Calculated properties

Pb-doped Σ9 (114)[11̄0] symmetric tilt grain boundary in bcc Mo, solute swapped for a Mo atom 1.3 Å from the plane of the boundary, one per 0.84 nm² of boundary area | r2SCAN (remark: this method missed its lab check) | segregation energy from a substitutional site in bulk Mo (negative if bound) -0.56 eV